Computed values

With ωB97X-D3(BJ), we obtain for gaseous RuF(NH2) (name: amidofluororuthenium) a Hirshfeld charge on the Ru atom of 0.56 e, a Hirshfeld charge on the F atom of -0.37 e, a Hirshfeld charge on the amido ligand of -0.20 e, a Hirshfeld spin population on the Ru atom of 3.49, a Hirshfeld spin population on the F atom of 0.18 and a Hirshfeld spin population on the amido ligand of 0.32.

With ωB97X-D3(BJ), we obtain for gaseous Ru(allyl)I⁻ (doublet, anion of: (allyl)iodoruthenium) a Hirshfeld charge on the Ru atom of 0.08 e, a Hirshfeld charge on the allyl ligand of -0.55 e, a Hirshfeld charge on the I atom of -0.52 e, a Hirshfeld spin population on the Ru atom of 1.00, a Hirshfeld spin population on the allyl ligand of -0.01 and a Hirshfeld spin population on the I atom of 0.01.

Calculations on gaseous Ru(allyl)(cod) (name: (allyl)(1,5-cyclooctadiene)ruthenium) with ωB97X-D3(BJ) yield a Hirshfeld charge on the Ru atom of 0.38 e, a Hirshfeld charge on the allyl ligand of -0.21 e, a Hirshfeld charge on the 1,5-cyclooctadiene ligand of -0.17 e, a Hirshfeld spin population on the Ru atom of 0.96, a Hirshfeld spin population on the allyl ligand of 0.03 and a Hirshfeld spin population on the 1,5-cyclooctadiene ligand of 0.02.

With ωB97X-D3(BJ), we obtain for gaseous RuCp(CO)⁻ (triplet, anion of: carbonyl(cyclopentadienyl)ruthenium) a Hirshfeld charge on the Ru atom of -0.01 e, a Hirshfeld charge on the cyclopentadienyl ligand of -0.56 e, a Hirshfeld charge on the carbonyl ligand of -0.44 e, a Hirshfeld spin population on the Ru atom of 1.61, a Hirshfeld spin population on the cyclopentadienyl ligand of 0.21 and a Hirshfeld spin population on the carbonyl ligand of 0.18.

Calculations on gaseous RuCl2(CO)4⁻ (doublet, in loosely held pieces, anion of: tetracarbonyldichlororuthenium) with ωB97X-D3(BJ) yield a Hirshfeld charge on the Ru atom of 0.25 e, a Hirshfeld charge on each Cl atom of -0.41 e, a Hirshfeld spin population on the Ru atom of 0.62 and a Hirshfeld spin population on each Cl atom of 0.04.

Calculations on gaseous RuO3F⁺ (singlet, cation of: fluorotrioxoruthenium) with ωB97X-D3(BJ) yield a Hirshfeld charge on the Ru atom of 1.28 e, a Hirshfeld charge on each O atom of -0.06 e and a Hirshfeld charge on the F atom of -0.09 e.

Calculations on gaseous Ru(CO)2(PF3)⁺ (doublet, cation of: dicarbonyl(trifluorophosphine)ruthenium) with ωB97X-D3(BJ) yield a Hirshfeld charge on the Ru atom of 0.45 e, a Hirshfeld charge on each carbonyl ligand of 0.14 e, a Hirshfeld charge on the trifluorophosphine ligand of 0.28 e, a Hirshfeld spin population on the Ru atom of 0.97, a Hirshfeld spin population on each carbonyl ligand of 0.01 and a Hirshfeld spin population on the trifluorophosphine ligand of 0.02.

With ωB97X-D3(BJ), we obtain for gaseous RuCl2(CO)2⁻ (doublet, anion of: dicarbonyldichlororuthenium) a Hirshfeld charge on the Ru atom of 0.26 e, a Hirshfeld charge on each Cl atom of -0.46 e, a Hirshfeld charge on each carbonyl ligand of -0.17 e, a Hirshfeld spin population on the Ru atom of 0.99, a Hirshfeld spin population on each Cl atom of 0.01 and a Hirshfeld spin population on each carbonyl ligand of 0.00.

Calculations on gaseous RuCp(allyl)(CO)⁻ (doublet, rearranged, anion of: (allyl)(carbonyl)(cyclopentadienyl)ruthenium) with ωB97X-D3(BJ) (remark: the ion is at best metastable) yield a Hirshfeld charge on the Ru atom of 0.23 e and a Hirshfeld spin population on the Ru atom of 0.78.

Calculations on gaseous RuCp(dmpd)⁻ (doublet, rearranged, anion of: (cyclopentadienyl)(2,4-dimethylpentadienyl)ruthenium) with ωB97X-D3(BJ) (remark: the ion is at best metastable) yield a Hirshfeld charge on the Ru atom of 0.26 e and a Hirshfeld spin population on the Ru atom of 0.70.

With ωB97X-D3(BJ), we obtain for gaseous RuCpEt(CO)2⁻ (doublet, anion of: dicarbonyl(cyclopentadienyl)(ethyl)ruthenium) a Hirshfeld charge on the Ru atom of 0.31 e, a Hirshfeld charge on the cyclopentadienyl ligand of -0.41 e, a Hirshfeld charge on the ethyl ligand of -0.29 e, a least positive Hirshfeld charge on one carbonyl ligand of -0.37 e, a most positive Hirshfeld charge on one carbonyl ligand of -0.25 e and a Hirshfeld spin population on the Ru atom of 0.32.

With ωB97X-D3(BJ), we obtain for gaseous RuS3⁻ (doublet, anion of: ruthenium trisulfide) a Hirshfeld charge on the Ru atom of 0.16 e, a least positive Hirshfeld charge on one S atom of -0.41 e, a most positive Hirshfeld charge on one S atom of -0.35 e, a Hirshfeld spin population on the Ru atom of 0.49, a lowest Hirshfeld spin population on one S atom of -0.20 and a highest Hirshfeld spin population on one S atom of 0.36.

With ωB97X-D3(BJ), we obtain for gaseous RuMeCl⁻ (quartet, anion of: chloro(methyl)ruthenium) a Hirshfeld charge on the Ru atom of -0.06 e, a Hirshfeld charge on the methyl ligand of -0.44 e, a Hirshfeld charge on the Cl atom of -0.51 e, a Hirshfeld spin population on the Ru atom of 2.81, a Hirshfeld spin population on the methyl ligand of 0.07 and a Hirshfeld spin population on the Cl atom of 0.11.

Calculations on gaseous RuO2(OH)⁻ (singlet, anion of: hydroxodioxoruthenium) with ωB97X-D3(BJ) yield a Hirshfeld charge on the Ru atom of 0.33 e, a Hirshfeld charge on each lone O on the central Ru of -0.48 e and a Hirshfeld charge on the hydroxo ligand of -0.36 e.

Calculations on gaseous RuBr(CO)3⁺ (singlet, cation of: bromotricarbonylruthenium) with ωB97X-D3(BJ) yield a Hirshfeld charge on the Ru atom of 0.54 e, a Hirshfeld charge on the Br atom of -0.04 e, a least positive Hirshfeld charge on one carbonyl ligand of 0.16 e and a most positive Hirshfeld charge on one carbonyl ligand of 0.17 e.

Calculations on gaseous RuF⁻ (quintet, anion of: ruthenium monofluoride) with ωB97X-D3(BJ) yield a Hirshfeld charge on the Ru atom of -0.53 e, a Hirshfeld charge on the F atom of -0.47 e, a Hirshfeld spin population on the Ru atom of 3.83 and a Hirshfeld spin population on the F atom of 0.17.

With ωB97X-D3(BJ), we obtain for gaseous RuF2Cl2⁻ (quartet, anion of: dichlorodifluororuthenium) a Hirshfeld charge on the Ru atom of 0.45 e, a Hirshfeld charge on each F atom of -0.34 e, a Hirshfeld charge on each Cl atom of -0.38 e, a Hirshfeld spin population on the Ru atom of 2.47, a Hirshfeld spin population on each F atom of 0.15 and a Hirshfeld spin population on each Cl atom of 0.12.

With ωB97X-D3(BJ), we obtain for gaseous RuHCl⁺ (quartet, cation of: chlorohydridoruthenium) a Hirshfeld charge on the Ru atom of 0.89 e, a Hirshfeld charge on the H atom of 0.03 e, a Hirshfeld charge on the Cl atom of 0.08 e, a Hirshfeld spin population on the Ru atom of 2.58, a Hirshfeld spin population on the H atom of -0.03 and a Hirshfeld spin population on the Cl atom of 0.45.

Calculations on gaseous Ru(allyl)Cl(CO)⁻ (doublet, anion of: (allyl)(carbonyl)chlororuthenium) with ωB97X-D3(BJ) yield a Hirshfeld charge on the Ru atom of 0.24 e, a Hirshfeld charge on the allyl ligand of -0.43 e, a Hirshfeld charge on the Cl atom of -0.51 e, a Hirshfeld charge on the carbonyl ligand of -0.30 e, a Hirshfeld spin population on the Ru atom of 0.99 and a Hirshfeld spin population on the allyl ligand of 0.02.

Calculations on gaseous RuO2H (name: hydridodioxoruthenium) with ωB97X-D3(BJ) yield a Hirshfeld charge on the Ru atom of 0.67 e, a Hirshfeld charge on each O atom of -0.31 e, a Hirshfeld charge on the H atom of -0.06 e, a Hirshfeld spin population on the Ru atom of 0.86, a Hirshfeld spin population on each O atom of 0.06 and a Hirshfeld spin population on the H atom of 0.03.

With ωB97X-D3(BJ), we obtain for gaseous RuMeF (name: fluoro(methyl)ruthenium) a Hirshfeld charge on the Ru atom of 0.60 e, a Hirshfeld charge on the methyl ligand of -0.24 e, a Hirshfeld charge on the F atom of -0.37 e, a Hirshfeld spin population on the Ru atom of 3.62, a Hirshfeld spin population on the methyl ligand of 0.17 and a Hirshfeld spin population on the F atom of 0.20.

With ωB97X-D3(BJ), we obtain for gaseous RuF3 (name: ruthenium trifluoride) a Hirshfeld charge on the Ru atom of 0.84 e, a Hirshfeld charge on each F atom of -0.28 e, a Hirshfeld spin population on the Ru atom of 2.53, a lowest Hirshfeld spin population on one F atom of 0.08 and a highest Hirshfeld spin population on one F atom of 0.19.

With ωB97X-D3(BJ), we obtain for gaseous Ru(Me-amd)(CO)2⁻ (singlet, anion of: dicarbonyl(N,N'-dimethylacetamidinato)ruthenium) a Hirshfeld charge on the Ru atom of 0.09 e, a Hirshfeld charge on the N,N'-dimethylacetamidinato ligand of -0.41 e and a Hirshfeld charge on each carbonyl ligand of -0.34 e.

With ωB97X-D3(BJ), we obtain for gaseous RuH4⁻ (doublet, anion of: ruthenium tetrahydride) a Hirshfeld charge on the Ru atom of -0.14 e, a least positive Hirshfeld charge on one H atom of -0.28 e, a most positive Hirshfeld charge on one H atom of -0.17 e, a Hirshfeld spin population on the Ru atom of 0.90, a lowest Hirshfeld spin population on one H atom of 0.01 and a highest Hirshfeld spin population on one H atom of 0.05.